DFT (PBEsol) run on α-cristobalite SiO2(101) with 4.9 single silanols per nm², band of the scissor of NH2 bonded to N and Ru (one mode per cell) at the reacting site after the step O-Ru(EtCp)* + N2H4 → O-Ru(NHNH2)* + EtCpH (earlier: Ru(EtCp)(dmpd) binds at O-H and loses dmpd as Hdmpd; dmpd = 2,4-dimethylpentadienyl), 1.6 nm² cell (remark: not checked against measurements; the product may have lower forms) finished: IR band intensity per simulation cell (electric field along the surface normal) = 1.6 km/mol
r2SCAN+rVV10 run on pristine Ru(0001) slab, band of the antisymmetric C-H stretch of CH3 bonded to Al (2 modes per cell) at the reacting site after the step AlMe3 → AlMe2* + Me*, lateral cell size 1.0 nm² (remark: not checked against measurements; the product may have lower forms) finished: IR band intensity per simulation cell (electric field along the surface normal) = 0.9 km/mol
r2SCAN+rVV10 run on clean (2 × 1) Si(001) surface, band of the wag of H bonded to two Si (mixed with the rock of SiH2 bonded to Ge and Si; wag of SiH2 bonded to Si; one mode per cell) at the reacting site after the step Si2H6(g) → Si2H5* + H* (at the two atoms of one dimer (bare Si and bare Ge)), lateral cell size 2.4 nm² (remark: not checked against measurements; the product may have lower forms) finished: IR band intensity per simulation cell (electric field along the surface normal) = 1.9 km/mol
DFT (PBEsol) run on NH₂/NH-terminated β-Si₃N₄(0001) (6.0 NH₂ nm⁻², 6.0 NH nm⁻²), band of the symmetric N-H stretch of weakly hydrogen-bonded NH2 bonded to Si (2 modes per cell) at the reacting site after the step N-H* + SiPh(OMe)3 → N-SiPh(OMe)2* + MeOH, lateral cell size 1.5 nm² (remark: not checked against measurements; the product may have lower forms; rough, from few k-points) finished: total in-plane IR intensity per cell (both components added) = 120 km/mol
rev-vdW-DF2 run on zincblende ZnS(110) surface with one H₂S adsorbed per surface Zn atom and 1/3 of the molecules dissociated to SH + H, band of the rock of SH2 bonded to Zn (mixed with the wag of SH2 bonded to Zn; 3 modes per cell) at the reacting site before the step S-H* + MoO2Cl2 → S-MoO2Cl* + HCl, lateral cell size 1.2 nm² (remark: not checked against measurements) finished: IR band intensity per simulation cell (electric field along the surface normal) = 5.1 km/mol
r2SCAN+rVV10 run on Ge(100)-(2×1), with one SH and one H on each dimer, and every SH on the same side of the row, band of the S-H stretch of weakly hydrogen-bonded SH bonded to Ge (one mode per cell) at the reacting site after the step S-H* + MoO2Cl2 → S-MoO2Cl* + HCl, 1.3 nm² cell (remark: not checked against measurements; the product may have lower forms) finished: IR band intensity per simulation cell (electric field along the surface normal) = 0.1 km/mol
DFT (PBEsol) run on bare Ir(111), band of the skeletal bend at N bonded to two C and two Ir (mixed with the skeletal bend at Ir bonded to 9 Ir and N; antisymmetric Ir-N stretch of N bonded to two C and two Ir; the 2nd highest in wavenumber of 3 such; one mode per cell) at the reacting site after the step Hf(NMe2)4 → Hf(NMe2)3* + NMe2*, 1.0 nm² cell (remark: not checked against measurements; the product may have lower forms) finished: IR band intensity per simulation cell (electric field along the surface normal) = 0.0 km/mol
DFT (PBEsol) run on (2×1)-O on Mo(110), 0.5 ML, threefold hollow adsorption, band of the in-plane vibration of H bonded to three Mo (mixed with the up-and-down vibration of H bonded to three Mo; the higher in wavenumber of 2 such; one mode per cell) at the reacting site after the step NH3 → NH2* + H* (NH3 dissociates at a bond to H), lateral cell size 1.1 nm² (remark: not checked against measurements; the product may have lower forms) finished: IR band intensity per simulation cell (electric field along the surface normal) = 0.8 km/mol
rev-vdW-DF2 run on OH-covered monoclinic HfO₂(1̄11) (2.3 terminal OH nm⁻², 2.3 bridging OH nm⁻²), band of the C-C stretch of CH3 bonded to C (mixed with the rock of CH3 bonded to C; the lower in wavenumber of 2 such; one mode per cell) at the reacting site after the step OH* + EtSH → SEt* + H2O, lateral cell size 1.3 nm² (remark: not checked against measurements; the product may have lower forms) finished: IR band intensity per simulation cell (electric field along the surface normal) = 0.6 km/mol
DFT (PBEsol) run on a-InGaZnO₄ (6.9 OH/nm²), band of the Si-O stretch of O bonded to Ga and Si (mixed with the Ga-O stretch of O bonded to Ga and Si; 2 modes per cell) at the reacting site after the step O-H* + O-SiMe2(NMe2)* → (O)2SiMe2* + HNMe2 (earlier: SiMe2(NMe2)2 binds at O-H and loses NMe2 as HNMe2), lateral cell size 1.2 nm² (remark: not checked against measurements; one small patch, and a learned potential made the glass; the product may have lower forms; rough, from few k-points) finished: total in-plane IR intensity per cell (both components added) = 1100 km/mol
rev-vdW-DF2 run on pristine Cu(111) slab, band of the symmetric Cu-O stretch of O bonded to three Cu (mixed with the antisymmetric Ru-O stretch of O bonded to three Cu and Ru; one mode per cell) at the reacting site after the step RuO4 → RuO3* + O*, lateral cell size 0.9 nm² (remark: not checked against measurements; the product may have lower forms) finished: IR band intensity per simulation cell (electric field along the surface normal) = 2.7 km/mol
r2SCAN+rVV10 run on hydroxylated (0001) surface of wurtzite ZnO with 5.6 bridging OH groups per nm², band of the bend of OH bonded to Mo and Zn (mixed with the Mo-O stretch of OH bonded to Mo and Zn; the lower in wavenumber of 2 such; one mode per cell) at the reacting site after the step O-H* + MoO2Cl2 → O-MoO2Cl* + HCl, lateral cell size 1.1 nm² (remark: not checked against measurements; the slab has an unscreened polarization field; the product may have lower forms) finished: IR band intensity per simulation cell (electric field along the surface normal) = 20 km/mol
r2SCAN+rVV10 run on ZrO₂(1̄11) (monoclinic, hydroxylated, 4.5 bridging OH/nm²), band of the bend of OH bonded to Hf and two Zr (the higher in wavenumber of 2 such; one mode per cell) at the reacting site after the step O-H* + O-HfCl3* → (O)2HfCl2* + HCl (earlier: HfCl4 binds at O-H and loses Cl as HCl), lateral cell size 1.3 nm² (remark: not checked against measurements; the product may have lower forms) finished: IR band intensity per simulation cell (electric field along the surface normal) = 52 km/mol
DFT (PBEsol) run on H-covered 4H-SiC(0001) with bilayer steps, band of the bend of SiH bonded to three C (2 modes per cell) at the reacting site before the step H* + H* → H2(g) (at an atom of a step's edge and the lower terrace's nearest (C-H and Si-H); with very narrow terraces), 2.6 nm² cell (remark: not checked against measurements; less sure, as it couples to atoms that were held) finished: IR band intensity per simulation cell (electric field along the surface normal) = 0.1 km/mol
DFT (PBEsol) run on hydroxylated hexagonal La₂O₃(0001) with 10.0 × 10¹⁴ OH per cm², band of the O-H stretch of weakly hydrogen-bonded OH bonded to three La (the higher in wavenumber of 2 such; one mode per cell) at the reacting site after the step O-HfCl3* + H2O → O-HfCl2(OH)* + HCl (earlier: HfCl4 binds at O-H and loses Cl as HCl), lateral cell size 1.2 nm² (remark: not checked against measurements; one of several forms of this termination; the product may have lower forms; rough, from few k-points) finished: total in-plane IR intensity per cell (both components added) = 50 km/mol